Simulation summary

r²SCAN run on InAg₃Cu (Pnma, No. 62) finished: density = 9.74 g/cm³, energy above competing phases = 89 meV/atom, cohesive energy = 2.94 eV/atom, states at Fermi level = 0.30 per eV per atom
r²SCAN run on HfZr3O (Pm-3m) finished: density = 8.34 g/cm³, energy above competing phases = 38 meV/atom, cohesive energy = 6.44 eV/atom, states at Fermi level = 0.68 per eV per atom
r2SCAN+rVV10 run on SrGeTeO6 (P312) finished: density = 5.30 g/cm³, cohesive energy = 4.87 eV/atom
r²SCAN run on Cu16Hg7MnGe8S32 (Cm) finished: density = 5.35 g/cm³, energy above competing phases = 3 meV/atom, cohesive energy = 3.44 eV/atom
r2SCAN+U run on Ru₂Ca₃O₇ (Cmc2₁, No. 36) finished: density = 4.91 g/cm³, energy above competing phases = -3 meV/atom
r²SCAN run on Ti₂CdO₅ (Cmcm, No. 63) finished: density = 4.81 g/cm³, energy above competing phases = 50 meV/atom, cohesive energy = 5.87 eV/atom
OFR2 run on NiTiP (Pnma, No. 62) finished: density = 6.23 g/cm³, states at Fermi level = 0.65 per eV per atom
r²SCAN run on InEuN (P4/nmm, No. 129) finished: density = 8.09 g/cm³, energy above competing phases = -48 meV/atom, cohesive energy = 3.91 eV/atom, states at Fermi level = 0.78 per eV per atom
r²SCAN run on Sc₆SiSe₅ (C2/m, No. 12) finished: density = 4.67 g/cm³, energy above competing phases = -7 meV/atom, cohesive energy = 5.16 eV/atom, states at Fermi level = 0.50 per eV per atom
r²SCAN run on NiLuGe₂ (Immm, No. 71) finished: density = 9.33 g/cm³, energy above competing phases = -19 meV/atom, cohesive energy = 4.83 eV/atom, states at Fermi level = 0.34 per eV per atom
r2SCAN+rVV10 run on ZrHf₃O₈ (P1, No. 1) finished: density = 9.41 g/cm³, energy above competing phases = 14 meV/atom, cohesive energy = 7.90 eV/atom
r²SCAN run on NaPrC₂O₆ (Pmc2₁, No. 26) finished: density = 4.05 g/cm³, energy above competing phases = -31 meV/atom
r2SCAN+U+rVV10 run on alpha-V₂CuO₆ finished: density = 4.51 g/cm³, energy above competing phases = -18 meV/atom
r2SCAN0 run on Ba₂₄Si₇O₄₀P (I4̄m2, No. 119) finished: density = 5.83 g/cm³, energy above competing phases = 29 meV/atom
r²SCAN run on defect chalcopyrite Al₂HgS₄ finished: density = 3.99 g/cm³, energy above competing phases = -31 meV/atom, cohesive energy = 3.77 eV/atom; vs expt.: density 4.11 g/cm³ (tetragonal, chalcopyrite type, X-ray density)
r²SCAN run on SnZnCuAgTe₄ (I4̄, No. 82) finished: density = 5.91 g/cm³, energy above competing phases = 0 meV/atom, cohesive energy = 2.85 eV/atom
r²SCAN run on Sr2MgAl3 (Cm) finished: density = 2.89 g/cm³, energy above competing phases = 28 meV/atom, cohesive energy = 2.90 eV/atom, states at Fermi level = 0.43 per eV per atom
r²SCAN run on Ta3Au4 (I4/mmm) finished: density = 18.11 g/cm³, energy above competing phases = 65 meV/atom, cohesive energy = 5.43 eV/atom, states at Fermi level = 0.70 per eV per atom
r²SCAN run on GaPd₂Te (Pmc2₁, No. 26) finished: density = 9.04 g/cm³, energy above competing phases = 111 meV/atom, cohesive energy = 3.75 eV/atom, states at Fermi level = 0.43 per eV per atom
r²SCAN run on GdK₃F₆ (P2₁/c, No. 14) finished: density = 3.42 g/cm³, energy above competing phases = 33 meV/atom, cohesive energy = 4.70 eV/atom
r²SCAN run on Hf3NbMn8 (P3m1), no spin finished: density = 10.94 g/cm³, cohesive energy = 4.20 eV/atom, states at Fermi level = 1.35 per eV per atom
r²SCAN run on AgBaO₂ (P4/mmm, No. 123) finished: density = 6.87 g/cm³, energy above competing phases = -17 meV/atom, cohesive energy = 4.27 eV/atom, states at Fermi level = 0.15 per eV per atom
r²SCAN run on PbZr4S8 (R-3m) finished: density = 4.21 g/cm³, energy above competing phases = 23 meV/atom, cohesive energy = 5.40 eV/atom, states at Fermi level = 0.41 per eV per atom
r2SCAN+rVV10 run on Cd₄TeS₃ (R3m, No. 160) finished: density = 5.14 g/cm³, energy above competing phases = 39 meV/atom, cohesive energy = 2.81 eV/atom
r²SCAN run on wurtz-stannite CdLi₂GeS₄ finished: density = 3.18 g/cm³, energy above competing phases = -10 meV/atom, cohesive energy = 3.49 eV/atom
r²SCAN run on Mg2SnGeN4 (Pmn21) finished: density = 4.82 g/cm³, energy above competing phases = 18 meV/atom, cohesive energy = 4.30 eV/atom
r2SCAN+U run on yavapaiite-type BaMoP₂O₈ finished: density = 4.13 g/cm³, energy above competing phases = -19 meV/atom
r2SCAN+rVV10 run on VAgCs₂S₄ (Fddd, No. 70) finished: density = 3.79 g/cm³, energy above competing phases = -38 meV/atom, cohesive energy = 3.91 eV/atom
r²SCAN run on Ga₂NiCo (P4/mmm, No. 123), no spin finished: density = 9.09 g/cm³, cohesive energy = 4.02 eV/atom, states at Fermi level = 0.414 per eV per atom
r²SCAN run on HfCa₄₈Ge₇O₆₄ (Fm3̄m, No. 225) finished: density = 3.62 g/cm³, energy above competing phases = 63 meV/atom, cohesive energy = 5.63 eV/atom
r²SCAN run on W₁₇Zn₁₈CuN₃₆ (P3m1, No. 156) finished: density = 11.39 g/cm³, energy above competing phases = 111 meV/atom, cohesive energy = 5.04 eV/atom
r²SCAN run on Al₂Cu₄Ti₃ (P3̄m1, No. 164) finished: density = 5.99 g/cm³, energy above competing phases = 27 meV/atom, cohesive energy = 4.38 eV/atom, states at Fermi level = 0.32 per eV per atom